Calculations on the (100) face of tetragonal CaCu2GeSe4 (I-42m, #121) (slab thickness = 12.2 Å) with HSE06 hybrid DFT yield a VBM depth below vacuum of 5.57 eV.